First-principles data

## a-In-Zn-O (cation ratio In:Zn = 1:2), 84 O atoms, defect-free, quenched sample 5
r²SCAN results
remark: not checked against measurements; a learned potential made the glass
standard deviation of per-atom O 1s binding-energy shifts in the initial-state approximation: 0.32 eV
initial-state min(EB) − ⟨EB⟩ for O 1s: -1.06 eV
highest O 1s binding energy shift from the atoms' average in the initial-state approximation: 0.74 eV

## amorphous InGaZnO_x (In/Ga/Zn molar ratio 5/1/6), 90 O atoms, defect-free, quenched sample 7
r²SCAN results
remark: not checked against measurements; a learned potential made the glass
standard deviation of per-atom O 1s binding-energy shifts in the initial-state approximation: 0.32 eV
initial-state min(EB) − ⟨EB⟩ for O 1s: -0.66 eV
highest O 1s binding energy shift from the atoms' average in the initial-state approximation: 0.75 eV

## a-Ga-Zn-O (cation ratio Ga:Zn = 5:1), 102 O atoms, defect-free, quenched sample 5
r²SCAN results
remark: not checked against measurements; a learned potential made the glass
standard deviation of per-atom O 1s binding-energy shifts in the initial-state approximation: 0.34 eV
initial-state min(EB) − ⟨EB⟩ for O 1s: -1.28 eV
highest O 1s binding energy shift from the atoms' average in the initial-state approximation: 0.77 eV